MgO (Fm-3m), nearest-neighbor Li_Mg–N_O pair, charge 0, spin 1, about C2v symmetry, nucleus: Mg with 5 O at 2.00 to 2.09 Å and 1 N at 2.25 Å, 2.25 Å from the atom with the most spin by PBEsol on HSE06 geometries (remark: the isotropic part lacks core polarization) → isotropic ²⁵Mg hyperfine coupling a 0.28 MHz, axial ²⁵Mg hyperfine coupling b (A∥ = a + 2b) -0.71 MHz
β-Ga2O3 (C2/m), nearest-neighbor F_O–Mg_Ga pair, charge +1, spin 1/2, on the O site with 3 Ga at a mean 1.91 Å and the Ga site with 6 O at a mean 2.00 Å, about C1 symmetry, nucleus: Mg with 5 O at 1.96 to 2.13 Å and 1 F at 2.11 Å, part of the defect, 2.13 Å from the atom with the most spin by HSE06 (remark: the isotropic part lacks core polarization) → isotropic ²⁵Mg hyperfine coupling a 2.20 MHz, axial ²⁵Mg hyperfine coupling b (A∥ = a + 2b) -0.29 MHz
monoclinic ZrO2, nearest-neighbor Mg_Zr–Ta_Zr pair, charge -2, spin 1/2, about C1 symmetry, nucleus: Mg with 6 O at 2.04 to 2.28 Å, part of the defect, 3.17 Å from the atom with the most spin by r2SCAN on HSE06 geometries (remark: the isotropic part lacks core polarization) → isotropic ²⁵Mg hyperfine coupling a -0.77 MHz, axial ²⁵Mg hyperfine coupling b (A∥ = a + 2b) -0.11 MHz
low quartz (SiO2), nearest-neighbor Mg_Si–Mg_Si pair, charge -1, spin 1/2, about C1 symmetry, nucleus: Mg with 4 O at 1.84 to 2.20 Å, part of the defect, 4.64 Å from the atom with the most spin by r2SCAN on HSE06 geometries (remark: the isotropic part lacks core polarization) → isotropic ²⁵Mg hyperfine coupling a 0.00 MHz, axial ²⁵Mg hyperfine coupling b (A∥ = a + 2b) -0.04 MHz